Simulation summary

Compound, Symmetry, Method, Result
pyrite-type NiSe₂, No. 205, r2SCAN meta-GGA, largest spin moment within a sphere 1.22 μB; best other order less best altermagnet -1.9 meV per magnetic atom
Ca₂TiVO₆, No. 14, HSE06 hybrid DFT, computed band gap 2.09 eV
SeBr2Cl3F6, C2/m, r²SCAN+rVV10, "electrons per atom (filled shells, F 2p) 5.3; band centre from the Fermi level (filled shells, F 2p) -5.91 eV"
KNpGeO₅, No. 15, r²SCAN+U, volume 15.7 Å³/atom
TaI₅Cl₆, No. 2, r²SCAN+rVV10, "electrons per atom (filled shells, Ta 5d) 3.2; electrons per atom (filled shells, I 5p) 4.9; band centre from the valence band top (filled shells, I 5p) -2.01 eV; electrons per atom (filled shells, Cl 3p) 5.3; band centre from the valence band top (filled shells, Cl 3p) -2.72 eV"
CuU2Si2O10(OH)2·6H2O, P-1, r²SCAN+U, "electrons per atom (filled shells, H 1s) 0.4; band centre from the valence band top (filled shells, H 1s) -7.12 eV; electrons per atom (filled shells, Si 3p) 0.9; band centre from the valence band top (filled shells, Si 3p) -3.96 eV; electrons per atom (filled shells, O 2p) 4.9; band centre from the valence band top (filled shells, O 2p) -3.00 eV"
Y₅PdAl₄, No. 123, r2SCAN meta-GGA, resistivity times mean free path along worst axis 51.1 ×10⁻¹⁶ Ω m²
ScAlSi, No. 62, r2SCAN meta-GGA, unscreened plasma energy of free electrons 2.97 eV; least unscreened plasma energy over polarisations 2.45 eV; lowest plasmon 16.28 eV; sunlight absorbed by an opaque piece 43 %; daylight through a 10 nm film 23 %; width of hyperbolic range 0.00 eV
Rb₃Bi₂ZrTe₆, No. 12, r²SCAN+rVV10, site moments (Bi) 0.06 μB; site moments (Zr) 0.57 μB
GaTi3VSe8, R3m, r2SCAN meta-GGA, plasma frequency 0.67 eV; rms Fermi velocity 1.41 ×10⁵ m/s; resistivity times mean free path 168 ×10⁻¹⁶ Ω m²; lowest plasma frequency 0.58 eV; highest plasma frequency 0.71 eV; resistivity times mean free path along best axis 155 ×10⁻¹⁶ Ω m²
C₂₀H₂₀CoN₆O₁₀, No. 2, r²SCAN+rVV10, magnetisation 0.066 T
BaPtWO6, P312, r2SCAN meta-GGA, field gradient Vzz (O) 9.23 ×10²¹ V/m²; field gradient's asymmetry (O) 0.23; quadrupole coupling size (O) 5.72 MHz; highest NQR line (O) 1.70 MHz
MgZn₂Al, No. 63, r2SCAN meta-GGA, states at the Fermi level per eV per atom of its element (Zn 3d) 0.007; states at the Fermi level per eV per atom of its element (Al 3p) 0.32
La₆In₅Sn, No. 71, r2SCAN meta-GGA, width of hyperbolic range 0.00 eV; mean interband ε2 from 800 to 2500 nm 42
GdCuAl₂, No. 65, r2SCAN meta-GGA, field gradient Vzz (Gd) 5.06 ×10²¹ V/m²; field gradient's asymmetry (Gd) 0.40; quadrupole coupling size (Gd) 156 MHz; highest NQR line (Gd) 79.8 MHz; field gradient Vzz (Cu) -0.63 ×10²¹ V/m²; field gradient's asymmetry (Cu) 0.82
V3W2Cr, Cmmm, r2SCAN meta-GGA, states at Fermi level with spin-orbit coupling 0.80 per eV per atom; cohesive energy with spin-orbit coupling 5.44 eV/atom
Ra₂PtCmO₆, No. 225, r2SCAN meta-GGA, interband ε2 (3 eV) 3.3; interband ε2 (5 eV) 3.3
Cs₃TlV₂O₈, No. 164, HSE06 hybrid DFT, computed band gap 3.98 eV
Pd4AuSn, C2/m, r2SCAN meta-GGA, field gradient Vzz (Sn) 7.81 ×10²¹ V/m²; field gradient's asymmetry (Sn) 0.34
K₂ZrWN₄, No. 82, HSE06 hybrid DFT, computed band gap 3.51 eV
Ca₂Pd₆As₃, No. 189, r2SCAN meta-GGA, "electrons per atom (filled shells, Pd 4d) 9.3; band centre from the Fermi level (filled shells, Pd 4d) -3.14 eV; electrons per atom (filled shells, As 4s) 1.6; band centre from the Fermi level (filled shells, As 4s) -11.87 eV; electrons per atom (filled shells, As 4p) 3.8; band centre from the Fermi level (filled shells, As 4p) -4.05 eV"
CuPdF₄, No. 30, r²SCAN+U, mean Bader charge (Cu) 1.47 e; mean Bader charge (Pd) 1.34 e; mean Bader charge (F) -0.70 e
Sr₃Pd₂₀Ge₆, No. 225, r2SCAN meta-GGA, states at the Fermi level per eV per atom of its element (Sr 4d) 0.26; states at the Fermi level per eV per atom of its element (Pd 4d) 0.23; states at the Fermi level per eV per atom of its element (Ge 4s) 0.028; states at the Fermi level per eV per atom of its element (Ge 4p) 0.45
Hf3CuZn12, P4/mmm, r2SCAN meta-GGA, formation energy -0.18 eV/atom